Computed values

zinc-blende gallium(III) arsenide in #216, nearest-neighbor V_Ga–Sn_Ga pair, charge -1, spin 1/2, about C1 symmetry, nucleus: Sn with 4 As at 2.58 to 2.61 Å, part of the defect, 4.6 Å from the atom with the most spin by PBEsol on HSE06 geometries (remark: probably depends on the cell's size; sensitive to the k-mesh; rough, as it's sensitive to the k-mesh; the isotropic part lacks core polarization) -> isotropic component of the tin-119 hyperfine tensor 0.67 MHz, anisotropic ¹¹⁹Sn hyperfine coupling constant b (A∥ = a + 2b) -1.53 MHz
a C dangling bond (backed by three Si) with added S near the interface of SiO2 on the polar faces of 4H-SiC, 1.0 Å into the 4H-SiC from interface 2, the C face, (000-1), of 4H-SiC against SiO2 by HSE06 (remark: one site in one model) -> net spin magnetic moment in charge state 0 1 Bohr magnetons, shortest bond length of the S atom, to C, charge state 0 1.742 Å, net atomic charge on the S atom from IAO population analysis, charge state 0 0.08 e, largest atomic Hirshfeld spin population, on S, charge state 0 0.58 Bohr magnetons
fluorinated alpha-Al2O3(0001), 15.3 F/nm², ligand transfer F* + Ga(NMe2)3 → NMe2* + GaF(NMe2)2, which hands NMe2 to a top Al atom (originally bonded to 3 O and 3 F), periodic surface cell, 1.37 nm² in area by rev-vdW-DF2//r2SCAN+rVV10 (remark: r2SCAN+rVV10 missed its lab check on barriers; a surface atom is also pulled from its site; no saddle was found; the product has a lower form) -> intrinsic barrier from the adsorbed state 2.96 eV, highest overall barrier between any state and a later state, with the desorption step counted 2.96 eV
wurtzite aluminium nitride, nearest-neighbor V_N–Li_Al pair, charge +2, spin 1/2, about Cs symmetry, nucleus: Al with 4 N at 1.86 to 1.90 Å, 1.9 Å from the atom with the most spin, mean of 2 alike by HSE06 (remark: the isotropic part lacks core polarization) -> ²⁷Al isotropic hyperfine coupling constant -26.2 MHz, b(²⁷Al) = (A∥ − A_iso)/2 1.04 MHz
zinc-blende ZnSe in F-43m, Li on Zn's site, charge -1, Td symmetry, local vibrational mode: the only one, 3-fold degenerate by RPBE at r2SCAN's lattice -> vibrational wavenumber in the harmonic approximation using a cell with 64 sites and a single k point 406 1/cm
TiCpCl3 adsorbed on Al-terminated Al3Ti(110) precovered with 17.1 H per nm², slab area 1.4 × 10⁻¹⁴ cm² per cell by r2SCAN+rVV10//rev-vdW-DF2 (remark: the same calculation in rev-vdW-DF2 missed its lab check on clean surfaces; the layer rearranges into a higher form than its reference, and a lower one may exist; may include the slab's own magnetism; the search may have missed a lower arrangement of the layer) -> adsorption energy relative to that on the clean surface (positive = destabilized) -0.39 eV
an intermediate of the gas-phase ligand exchange TaHF4 + BH3 → TaH2F3 + BH2F, singlet, with both the old and the new bonds by PBE0-D3(BJ)//ωB97X-D3(BJ) (remark: not checked against measurements) -> relative enthalpy at 298 K (vs. separated reactants) -67.2 kJ/mol
CH2CHCH2-precovered Rh(211) (2.8 CH2CHCH2 per nm²) with adsorbed HCOO, slab area 1.07 × 10⁻¹⁴ cm² per cell by rev-vdW-DF2 (remark: this method missed its lab check on clean surfaces) -> energy of formation from H2O(g), CH4(g) and H2(g) 1.01 eV, adsorption energy relative to that on the clean surface (positive = destabilized) 0.31 eV